Compound; Symmetry; Method; Result
Tl2AgPdCl6; I4/m; r2SCAN+rVV10; "Vzz at the Tl nucleus -1.38 ×10²¹ V/m²; asymmetry parameter of the electric field gradient at Tl 0.00; Vzz at the Ag nucleus 0.42 ×10²¹ V/m²; asymmetry parameter of the electric field gradient at Ag 0.00"
Y2Rh2Al; C2/c; DFT-r2SCAN; "Vzz at the Y nucleus 6.16 ×10²¹ V/m²; asymmetry parameter of the electric field gradient at Y 0.99; Vzz at the Rh nucleus -13.7 ×10²¹ V/m²; asymmetry parameter of the electric field gradient at Rh 0.77; Vzz at the Al nucleus -2.24 ×10²¹ V/m²; asymmetry parameter of the electric field gradient at Al 0.32"